Cr₂GaN (R3m), spins ferromagnetic by SOGGA => formation energy -0.43 eV per atom
BaSr2Bi2O6 (I4/mmm) by WC (remark: doubtful: it includes the strain energy of another functional's geometry) => formation energy -2.05 eV per atom
Mn₄FePtPd₄ (P4mm) by hybrid DFT (HSE06) (remark: not the ground state) => formation energy -0.53 eV per atom
ordered Ba₀.₅Ca₀.₅RuO₃ (P3m1) by SevenNet-0 (machine-learned potential) => formation energy -1.75 eV per atom